| Formula | Symmetry | Theory | net spin moment [μB per atom] |
|---|---|---|---|
| Mg4CoSTe4 | I-4, No. 82 | HSE06 hybrid DFT | 0.3 |
| CaRhFeGe2 | I-4m2, No. 119 | TASK | 0.5 |